Computed values

With DFT (LDA), we obtain for SRO [No. 74] (at 5 GPa) (remark: doubtful: it includes the strain energy of another functional's geometry) an enthalpy relative to the Cmcm phase of -18.25 meV/atom.